Simulation summary

Q: What does DFT-PBEsol give for Cd₂Zn₂S₃Se (P3m1, no. 156) (biaxial ε∥ = +0.5%, (0001) plane)?
A: The lowest optical phonon at the zone centre (negative if imaginary) is 20.97 cm⁻¹.

Q: What does DFT (r2SCAN) give for RbLaS2 (R-3m) (-1.2% biaxial strain in the (10-10) plane)?
A: The lowest optical phonon at the zone centre (negative if imaginary) is 72.28 cm⁻¹, the mean electronic relative permittivity is 4.342 and the long-wavelength refractive index (mean over directions) is 2.084.

Q: What does PET-OMat-S (machine-learned potential) give for FeSi-type RuGe?
A: The lowest optical phonon at the zone centre (negative if imaginary) is 107.1 cm⁻¹.

Task: estimate the MACE-MPA-0 (machine-learned potential) result for InNa₃S₂ (Pmmm, no. 47).
Answer: lowest optical phonon at the zone centre (negative if imaginary) -44.13 cm⁻¹

Q: What does MACE-MPA-0 (machine-learned potential) give for CaCrMoO₆ (P312, no. 149)?
A: The lowest optical phonon at the zone centre (negative if imaginary) is -105.0 cm⁻¹.

Task: estimate the DFT-PBE result for ScGaAl2O6 (P-3m1) (on the lattice of ScInAl2O6).
Answer: lowest optical phonon at the zone centre (negative if imaginary) 98.29 cm⁻¹, mean electronic relative permittivity 4.117, long-wavelength refractive index (mean over directions) 2.029 and birefringence (extraordinary less ordinary index) -0.095

Q: What does PET-OMAD-S (machine-learned potential) give for CaF2-type NiSi₂?
A: The lowest optical phonon at the zone centre (negative if imaginary) is 312.1 cm⁻¹.

Task: estimate the PET-OMAD-S (machine-learned potential) result for α-Mg (biaxial ε∥ = -0.8%, (112̄0) plane).
Answer: lowest optical phonon at the zone centre (negative if imaginary) 128.3 cm⁻¹

Task: estimate the DFT-PBE result for trigonal Se.
Answer: lowest optical phonon at the zone centre (negative if imaginary) 87.16 cm⁻¹

Q: What does PW91 give for Li3Ag (Fm-3m)?
A: The lowest optical phonon at the zone centre (negative if imaginary) is 159.1 cm⁻¹.

Task: estimate the DFT-PBEsol result for CaCu5-type SrCu₅ (P6/mmm, no. 191).
Answer: lowest optical phonon at the zone centre (negative if imaginary) 83.27 cm⁻¹

Q: What does r²SCAN+rVV10 give for rhombohedral Bi₂Se₃ (R3̄m, no. 166)?
A: The lowest optical phonon at the zone centre (negative if imaginary) is 40.19 cm⁻¹.

Q: What does rigid-ion Morse (force field) give for SnO₂ (P3₂21, no. 154) (using the TiO₂ cell parameters)?
A: The lowest optical phonon at the zone centre (negative if imaginary) is 107.0 cm⁻¹.

Task: estimate the SevenNet-l3i5 (machine-learned potential) result for IrSn2 (Fm-3m) (at 1 GPa).
Answer: lowest optical phonon at the zone centre (negative if imaginary) 94.95 cm⁻¹

Q: What does PET-MAD-S 1.6+D3(BJ) (machine-learned potential) give for InB₃N₄ (Imm2, no. 44)?
A: The lowest optical phonon at the zone centre (negative if imaginary) is -319.2 cm⁻¹.

Q: What does MACE-MPA-0 (machine-learned potential) give for CsLiBi₂O₆ (R3, no. 146)?
A: The lowest optical phonon at the zone centre (negative if imaginary) is 85.98 cm⁻¹.

Task: estimate the DFT (LDA) result for a nanosheet of FeBr₂ (biaxial in-plane strain ε = +2%).
Answer: lowest optical phonon at the zone centre (negative if imaginary) 98.49 cm⁻¹

Q: What does DFT-PBEsol give for NiAs-type SnCu (P6₃/mmc, no. 194) (-4.5% [0001] uniaxial strain)?
A: The lowest optical phonon at the zone centre (negative if imaginary) is 119.2 cm⁻¹.

Q: What does SevenNet-0 (machine-learned potential) give for Ge₂ZrSiO₆ (P4/mmm, no. 123)?
A: The lowest optical phonon at the zone centre (negative if imaginary) is -366.9 cm⁻¹.

Q: What does PET-OMAD-S (machine-learned potential) give for a sheet of WTe2 (+0.5% biaxial strain in its plane)?
A: The lowest optical phonon at the zone centre (negative if imaginary) is 119.5 cm⁻¹.

Task: estimate the MACE-MPA-0+D3(BJ) (machine-learned potential) result for LuSi₂NbO₈ (I4̄m2, no. 119).
Answer: lowest optical phonon at the zone centre (negative if imaginary) 125.4 cm⁻¹

Task: estimate the MACE-MPA-0 (machine-learned potential) result for In5PAs2Sb2 (Cm).
Answer: lowest optical phonon at the zone centre (negative if imaginary) 37.60 cm⁻¹

Task: estimate the DFT-PBEsol result for Y₂HfGeO₇ (Cm, no. 8) (+0.8% [010] uniaxial strain).
Answer: lowest optical phonon at the zone centre (negative if imaginary) 96.82 cm⁻¹, mean electronic relative permittivity 3.622 and long-wavelength refractive index (mean over directions) 1.903

Task: estimate the PET-OMat-S (machine-learned potential) result for YCd3 (Fm-3m).
Answer: lowest optical phonon at the zone centre (negative if imaginary) 92.05 cm⁻¹